Crystal  Space group  System  Method  Calculated band gap [eV]
AgCo4  Immm, orthorhombic  -  PBEsol+DMFT  0.00
WTaS2Te2  P3m1, trigonal  -  HSE  0.00
PtRhB2  I-4m2  at 4.5 GPa  HISS+SOC  0.00
Ca2NH  P-3m1  -  GGA-PBEsol  1.64
Li4BaBi2  R-3m  -  HSE  0.86
Pd2Ta  I4/mmm, tetragonal  -  HSE  0.00
BaMg2Ge2  Fmmm  -  WC  0.00
CuPd2Pt3  P-3m1, trigonal  -  r2SCAN+SOC  0.00
In5PAs3Sb  Imm2, orthorhombic  -  HSE  0.35
Hg3SSe2  I-4m2, tetragonal  fixed Cd3SSe2 cell  HSE  0.00
Zn2AsN3  Cmc2_1, orthorhombic  -  DFT-LDA  1.63
AlCuMg  I4mm, tetragonal  -  GGA-PBEsol  0.00